{"formula": "a-InGaO (In:Ga = 1:2)", "case": "Ga atom (neighbours O at 1.87, 1.88, 1.91 and 1.98 Å; H at 1.80 Å; nearest metal In at 3.05 Å; 1.8 Å from the defect) at interstitial H (charge -1; as H on metal; nearest metals Ga at 1.8 Å, In at 2.1 Å, In at 2.4 Å, In at 3.3 Å and Ga at 3.5 Å)", "xc": "LAK ΔSCF on r2SCAN geometries", "remark": "not checked against measurements; a learned potential made the glass; usually not the lowest form at this charge; includes a lasting rearrangement of the glass; without the cell's charged background, about 0.2 eV higher per unit of positive charge", "Ga 2p chemical shift in binding energy, referenced to the average of all Ga sites in the defect-free film [eV]": -0.43}
{"formula": "hydroxylated β-Ga2O3(010) surface with 5.8 terminal and 5.8 bridging OH groups per nm²", "case": "C atom (in C9H17N2Zr; bonded to 3 H and N; one of 4 alike) of the adsorbed product of the step O-H* + ZrCp(NMe2)3 → O-Zr(C5H5)(NMe2)2* + HNMe2, surface concentration Γ = 0.73 nm⁻²", "xc": "PBEsol ΔSCF on r2SCAN+rVV10 geometries", "remark": "not checked against measurements; the product may have lower forms", "C 1s core-level shift (CLS) referenced to C with 3 H and one N as bonded neighbors in an isolated ZrCp(NMe2)3 molecule [eV]": -0.50}